Calculated properties

BaMnO3 (P63cm); r2SCAN+U; shear modulus: 34 GPa; Young's modulus: 88 GPa
magnesium cadmium iodide (MgCdI4) (No. 82); r2SCAN+rVV10; shear modulus: 6 GPa; Young's modulus: 15 GPa
Ge1 N1 Ti2 Zr1 (No. 63); DFT (PBEsol); shear modulus: 104 GPa; Young's modulus: 260 GPa
molybdenum tetraboride (No. 166); r2SCAN+rVV10; shear modulus: 223 GPa; Young's modulus: 533 GPa
Bi2 Hf1 O4 S1 (No. 123); r2SCAN+rVV10; shear modulus: 50 GPa; Young's modulus: 134 GPa
BaBe3O4 (P-62c); DFT (r2SCAN); shear modulus: 82 GPa; Young's modulus: 207 GPa
calcium platinum silicide (CaPt3Si) (No. 99); DFT (r2SCAN); shear modulus: 61 GPa; Young's modulus: 162 GPa
Cd1 Ga2 N4 Si1 (No. 148); DFT (r2SCAN); shear modulus: 53 GPa; Young's modulus: 138 GPa
Zr-Ti-Mo compound Zr2Ti2Mo (No. 166); DFT (r2SCAN); shear modulus: 49 GPa; Young's modulus: 129 GPa
Ga2 Sb4 Te5 Zn6 (No. 4); r2SCAN+rVV10; shear modulus: 25 GPa; Young's modulus: 65 GPa
Cu-In compound CuIn (No. 191); r2SCAN+rVV10; shear modulus: 39 GPa; Young's modulus: 102 GPa
4H-elemental silicon; DFT (r2SCAN); shear modulus: 68 GPa; Young's modulus: 165 GPa; vs measured: Si (Fd-3m): shear modulus = 68.1 GPa (isotropic-solid value), Young's modulus = 161 GPa (polycrystal, approximate value)